Calculated properties

Compound  Space group  System  Method  Substitutional energy [eV]
CuBiSe2  Pnma  substitutional Te impurity at the Se site (Te_Se) (4-fold site), 1 out of 16  MACE-MPA-0 (machine-learned potential)  0.36